Computed values

transition-state theory on rev-vdW-DF2//r2SCAN+rVV10 (no better than guessing on published processes) run on bare Ru(0001) versus methylated amorphous SiO2 (a model of SiOCH), with 2.8 Si-CH3 and 1.4 OH per nm², initial uptake of dicarbonyl(cyclopentadienyl)(ethyl)ruthenium with no inhibitor, precursor at 10 Pa (remark: this method missed its lab check on sticking probabilities; first steps on ideal surfaces, not a film's selectivity; one patch of a glass that a learned potential made; the slab may have a lower form; this approach missed its lab check on selectivity; uptake on Ru(0001) may be too high) finished: log10 of the uptake rate on Ru(0001) over that on SiOCH (150 °C) = 14.3, log10 of the uptake rate on Ru(0001) over that on SiOCH (250 °C) = 11.8, log10 of the uptake rate on Ru(0001) over that on SiOCH (350 °C) = 10.4